Simulation summary

Formula  Space group  Theory  Result
monoclinic As2 O6 Ti1 Zn1  Cm, monoclinic  r2SCAN  electron density-of-states effective mass 4.8 m0; effective density of states at the conduction band edge at 300 K 2.7e+20 cm⁻³; spacing of the two lowest CBs 0.18 eV; effective mass of holes 8.1 m0; m_h* (DOS) 18 m0; effective density of states at the valence band edge at 300 K 2e+21 cm⁻³
monoclinic Ga2 Ni4 Y3  C2/m, monoclinic  r2SCAN  rigidity modulus 36.0 GPa; Young's modulus (Y) 96.9 GPa; Poisson's ratio 0.34; density 6.70 g/cc; bulk modulus 103 GPa; A^U 0.91